[r²SCAN] Sn2Nb (space group No. 139), (100) face, thickness t = 7.3 Å: surface formation energy = 1.44 J/m^2